DFT results

Calculations on NH adsorbed on Si-terminated C49-TiSi2(021) (axes a < c < b) with rev-vdW-DF2 yield a nearest-neighbour N_ads–Si_surf distance of 1.76 Å, a nearest-neighbour N_ads–Ti_surf distance of 2.15 Å and a nitrogen–hydrogen bond length in the adsorbate of 1.02 Å. Calculations on NH3 adsorbed on a bare CoSi2(111) slab with a Si-Co-Si surface trilayer (intact molecule, surface coverage 0.91 nm^-2) with RPBE yield a shortest interfacial N-Si bond, adsorbate N to substrate Si of 2.02 Å.